Ba2Mn2OSe2F2 (#139) was studied in r2SCAN, where its average Ba Bader charge equals 1.59 e, its average Mn Bader charge equals 1.27 e, its average O Bader charge equals -1.41 e, its average Se Bader charge equals -1.30 e and its average F Bader charge equals -0.85 e.
Gd2Cu2In (#127) was studied in r2SCAN, where its average Gd Bader charge equals 1.41 e, its average Cu Bader charge equals -1.03 e and its average In Bader charge equals -0.77 e.
Within r2SCAN, Ti2VIr (Ama2) is found to have an average Ti Bader charge of 1.11 e, an average V Bader charge of 0.53 e and an average Ir Bader charge of -2.74 e.
OsSe2 (#12) was studied in r2SCAN+rVV10, where its average Os Bader charge equals 0.49 e and its average Se Bader charge equals -0.24 e.
Within r2SCAN, Sc3CuAu2Zn3 (#189) is found to have an average Sc Bader charge of 1.63 e, an average Cu Bader charge of -0.80 e, an average Au Bader charge of -1.75 e and an average Zn Bader charge of -0.20 e.
Within r2SCAN, Sc4Fe3In16 (#123) is found to have an average Sc Bader charge of 1.41 e, an average Fe Bader charge of -0.12 e and an average In Bader charge of -0.33 e.
Within r2SCAN, VO2F (#1) is found to have an average V Bader charge of 2.39 e, an average O Bader charge of -0.86 e and an average F Bader charge of -0.68 e.
Within r2SCAN, SrGa (#2) is found to have an average Sr Bader charge of 1.25 e and an average Ga Bader charge of -1.25 e.